First-principles data

1. rhombohedral FrICl2 (space group R-3m): HSE volume 39.2 Å³/atom